Pd(111)/1L-α-In₂Se₃ (tetrahedral In down) contact by r²SCAN+rVV10 with HSE06 band edges (remark: this method failed a lab check: a barrier's change between two contacts, against spectra) → Schottky barrier to the conduction band 0.633 eV, Schottky barrier to the valence band 0.905 eV
trigonal NiTe₂(0001)/cubic Rb₂PtCl₆(111) stack by r²SCAN+rVV10 with HSE06 band edges (remark: this method failed a lab check: a barrier's change between two metals on one substrate) → Schottky barrier to the conduction band 0.50 eV, Schottky barrier to the valence band 2.51 eV
Pd(001) on Ta2O5(100) (B-type pentoxide structure) by r²SCAN+rVV10 with HSE06 band edges → Schottky barrier to the conduction band 1.08 eV
rhombohedral Pt₃Te₄(0001)/orthorhombic YAlO₃(110) stack by r²SCAN+rVV10 with HSE06 band edges (remark: this method failed a lab check: a barrier's change between two metals on one substrate) → Schottky barrier to the conduction band 4.25 eV, Schottky barrier to the valence band 3.11 eV
orthorhombic Co₂Si(100)/cubic Cs₂SnCl₆(100) stack by r²SCAN+rVV10 with HSE06 band edges (remark: this method failed a lab check: a barrier's change between two metals on one substrate) → Schottky barrier to the conduction band 0.56 eV, Schottky barrier to the valence band 3.36 eV
film of Hf₅Sn₃ on SiGe(110) by r²SCAN with HSE06 band edges (remark: this method failed its lab check) → Schottky barrier to the conduction band 0.89 eV, Schottky barrier to the valence band 0.14 eV
cubic TiC(100)/hexagonal MoS₂(0001) stack by r²SCAN+rVV10 with HSE06 band edges (remark: this method failed a lab check: a barrier's change between two metals on one substrate) → Schottky barrier to the conduction band 0.43 eV, Schottky barrier to the valence band 1.02 eV
film of VPt₃ on CdSe(0001̄) by r²SCAN with HSE06 band edges (remark: this method failed its lab check) → Schottky barrier to the conduction band 0.67 eV, Schottky barrier to the valence band 0.75 eV
NbRh3 on c-BN(110) by r²SCAN with HSE06 band edges (remark: this method failed its lab check) → Schottky barrier to the conduction band 3.07 eV, Schottky barrier to the valence band 2.71 eV
amorphous Si0.6Ti0.4O2 on GaN by r²SCAN with hybrid band edges (remark: a learned potential made the glass; this method failed a lab check: barrier for electrons) → CBO (insulator relative to the semiconductor) 2.056 eV
Cr(110) on HfO₂(101) (tetragonal zirconia structure) by r²SCAN+rVV10 with HSE06 band edges → Schottky barrier to the conduction band 2.00 eV
Ti2Cu3 on AlSb(001) by r²SCAN with HSE06 band edges (remark: this method failed its lab check) → Schottky barrier to the conduction band 0.92 eV, Schottky barrier to the valence band 0.65 eV